With r2SCAN, for the best-conducting or the mean polarisation, we obtain for C14 Ta2Ni3Si (remark: above a zero of ε1 at 1.88 eV that is too damped to count) an energy ħω_pl of the lowest plasma resonance (highest-conductivity or mean polarisation) of 21.59 eV.
Calculations on the barium niobium oxide Ba2Nb2O5 (P4/mmm) with r2SCAN, for the best-conducting or the mean polarisation yield an energy ħω_pl of the lowest plasma resonance (highest-conductivity or mean polarisation) of 2.53 eV.
With PBEsol, for the best-conducting or the mean polarisation, we obtain for intermetallic Ba5Tl3 (P63/mcm) (wavelength: 555, thickness: 10) (remark: above a zero of ε1 at 0.42 eV that is too damped to count) an energy ħω_pl of the lowest plasma resonance (highest-conductivity or mean polarisation) of 5.63 eV.
Calculations on intermetallic Pr2CuSn4 (Pnma) (wavelength: 633, thickness: 10) with PBEsol, for the best-conducting or the mean polarisation yield an energy ħω_pl of the lowest plasma resonance (highest-conductivity or mean polarisation) of 13.19 eV.
Calculations on YRhSn (P-62m) with r2SCAN, for the best-conducting or the mean polarisation (remark: above a zero of ε1 at 0.63 eV that is too damped to count) yield an energy ħω_pl of the lowest plasma resonance (highest-conductivity or mean polarisation) of 14.44 eV.
Calculations on the magnesium zirconium nitride Mg3Zr4N7 (I4/mmm) (wavelength: 1064, thickness: 10) with PBEsol, for the best-conducting or the mean polarisation yield an energy ħω_pl of the lowest plasma resonance (highest-conductivity or mean polarisation) of 1.42 eV.
Calculations on intermetallic CaAg2 (Imma) with r2SCAN, for the best-conducting or the mean polarisation (remark: above a zero of ε1 at 3.87 eV that is too damped to count) yield an energy ħω_pl of the lowest plasma resonance (highest-conductivity or mean polarisation) of 8.62 eV.
Calculations on Ti2Ni2Sn (P42/mnm) with r2SCAN, for the best-conducting or the mean polarisation (remark: above a zero of ε1 at 0.24 eV that is too damped to count) yield an energy ħω_pl of the lowest plasma resonance (highest-conductivity or mean polarisation) of 16.38 eV.
Calculations on LiSc3O3N (Pm-3m) with r2SCAN, for the best-conducting or the mean polarisation yield an energy ħω_pl of the lowest plasma resonance (highest-conductivity or mean polarisation) of 2.28 eV.
Calculations on NpMn2 (Fd-3m) with r2SCAN, for the best-conducting or the mean polarisation (remark: above a zero of ε1 at 0.35 eV that is too damped to count) yield an energy ħω_pl of the lowest plasma resonance (highest-conductivity or mean polarisation) of 10.18 eV.
With r2SCAN, for the best-conducting or the mean polarisation, we obtain for intermetallic MgPd2PtAl2 (Pmc21) (remark: above a zero of ε1 at 5.09 eV that is too damped to count) an energy ħω_pl of the lowest plasma resonance (highest-conductivity or mean polarisation) of 17.84 eV.
Calculations on Be12SiB6 (Pmm2) (wavelength: 633, thickness: 10) with PBEsol, for the best-conducting or the mean polarisation yield an energy ħω_pl of the lowest plasma resonance (highest-conductivity or mean polarisation) of 1.99 eV.
With r2SCAN, for the best-conducting or the mean polarisation, we obtain for intermetallic Cu3In7 (Im-3m) an energy ħω_pl of the lowest plasma resonance (highest-conductivity or mean polarisation) of 11.75 eV.
With r2SCAN, for the best-conducting or the mean polarisation, we obtain for the hafnium tantalum nitride Hf2TaN3 (P63/mmc) (remark: above a zero of ε1 at 0.63 eV that is too damped to count) an energy ħω_pl of the lowest plasma resonance (highest-conductivity or mean polarisation) of 16.46 eV.
Calculations on Bi2Hg4TaO3F7 (Pc) (wavelength: 633, thickness: 10) with r2SCAN+rVV10, for the best-conducting or the mean polarisation yield an energy ħω_pl of the lowest plasma resonance (highest-conductivity or mean polarisation) of 2.65 eV.
With r2SCAN, for the best-conducting or the mean polarisation, we obtain for the barium bismuth indium oxide Ba7Bi6InO21 (R-3) an energy ħω_pl of the lowest plasma resonance (highest-conductivity or mean polarisation) of 1.69 eV.